{"compound": "GaNbGe", "space_group": "Fdd2, orthorhombic", "method": "r2SCAN", "net magnetic moment μ [μB/atom]": 0.00}
{"compound": "Nb₄TiS₈", "space_group": "P6₃/mmc, hexagonal", "method": "r2SCAN+rVV10", "E_form [eV/atom]": -1.45}
{"compound": "bis(pentafluorophenyl) telluride (C₁₂TeF₁₀)", "space_group": "P2₁, monoclinic", "method": "r2SCAN+D4", "bulk modulus B_0 [GPa]": 10}
{"compound": "CdMgO₂", "space_group": "I4₁/amd, tetragonal", "method": "AFQMC on cohesion (against r2SCAN)", "ΔE_coh (AFQMC − DFT) [eV/atom]": -0.03}
{"compound": "Ga₄SiO₈", "space_group": "C2/m, monoclinic", "method": "derived from the RPA on the volume (on r2SCAN's orbitals)", "RPA mass density [g/cc]": 5.312}
{"compound": "Li4RuH5", "space_group": "I4/m", "system": "(001) surface", "method": "r2SCAN", "E_vac − E_F [eV]": 2.85}
{"compound": "SnLa₃Si", "space_group": "Cmmm, orthorhombic", "method": "r2SCAN+rVV10", "G-modulus [GPa]": 31, "modulus of elasticity in tension [GPa]": 77}
{"compound": "Na3BeH5", "space_group": "I4/mcm", "method": "r2SCAN+rVV10", "E_form [eV/atom]": -0.31}
{"compound": "AuPd", "space_group": "R3̄m, rhombohedral", "method": "r2SCAN", "net magnetic moment μ [μB/atom]": 0.00}
{"compound": "Zn₂CdMg₂Te₅", "space_group": "I4̄m2, tetragonal", "method": "the RPA on the bulk modulus (on r2SCAN's orbitals)", "bulk modulus K calculated within the RPA [GPa]": 44.3}
{"compound": "CoCa₂TeO₆", "space_group": "P2₁/c, monoclinic", "method": "r2SCAN+U", "density ρ [g/cc]": 5.11, "ΔE vs. competing phases [meV atom⁻¹]": -16}
{"compound": "CoHfGe₂", "space_group": "P4/nmm, tetragonal", "method": "r2SCAN", "G-modulus [GPa]": 76, "modulus of elasticity in tension [GPa]": 191}